Simulation summary

[r²SCAN] InLiO6Si2 pyroxene: E_form = -2.66 eV per atom
[r²SCAN] CaCu2Se4Si (I-42m): E_form = -0.80 eV per atom
[r2SCAN+rVV10] Ac3InS6 (Cmc21): E_form = -2.12 eV per atom
[r²SCAN] ZrTaO4 (P21/c): E_form = -3.21 eV per atom
[r²SCAN] CaZrGeO5 (P-1): E_form = -2.98 eV per atom
[r²SCAN] CoGa8Li2 (P4/mmm): E_form = -0.18 eV per atom
[r²SCAN] As5Sc6Te (C2/m): E_form = -1.57 eV per atom
[r2SCAN+rVV10] Ga3O7SrY (Cmm2): E_form = -2.71 eV per atom
[r2SCAN+rVV10] Ca2Ni2Cu (Cmce): E_form = -0.09 eV per atom
[r2SCAN+rVV10] GaGe2Sb (I-42d): E_form = 0.01 eV per atom
[r²SCAN] Ba3LiN (C2/m), no spin: E_form = -0.38 eV per atom
[r²SCAN] Cd2ScSbO6 (R3): E_form = -2.08 eV per atom
[r²SCAN] HfOZr2 (C2/c): E_form = -1.50 eV per atom
[r²SCAN] HfTi2N (Cmmm): E_form = -1.13 eV per atom
[r2SCAN+rVV10] In4As3Te (I-42m): E_form = -0.27 eV per atom
[r²SCAN] Ni4Pa3Si4 (Immm): E_form = -0.76 eV per atom